Calculated properties

ωB97M-V//ωB97X-D3(BJ) predicts that the gas-phase dissociation In(NH2)(NHtBu)2 → In(NH2)(NHtBu) + NHtBu (remark: not checked against measurements) has a bond dissociation energy (BDE) at 0 K of 2.86 eV.

PBE0-D3(BJ)//ωB97X-D3(BJ) gives the gas-phase dissociation AsMe2(OtBu) → AsMe(OtBu) + CH3 (remark: not checked against measurements) a bond dissociation energy (BDE) at 0 K of 2.62 eV.